{"compound": "scheelite-type yttrium vanadate", "space_group": "I41/a, No. 88", "system": "+2.4% biaxial strain in the (100) plane", "experiment": "unstrained YVO4 (I41/amd): band gap = 3.5 eV (host of activated phosphor)", "method": "WC", "calculated band-gap energy [eV]": 2.83}
{"compound": "Sn2GePb", "space_group": "P-6m2", "method": "r2SCAN", "mass density [g/cc]": 6.405, "average distance from each atom to its closest neighbor [Å]": 2.723, "lattice constant a [Å]": 4.535, "c [Å]": 15.06, "⟨dNN⟩ (Pb site, 4-fold coordination) [Å]": 2.885}
{"compound": "spinel trizirconium tetranitride", "method": "PET-OMat-S (machine-learned potential)", "formation energy from the elements [eV atom⁻¹]": -1.60}
{"compound": "HfLa2CaO6", "space_group": "P-6m2, No. 187", "method": "LDA", "remark": "doubtful: the gap is so narrow that the bands may be inverted", "conduction-band effective mass [m₀]": 0.76}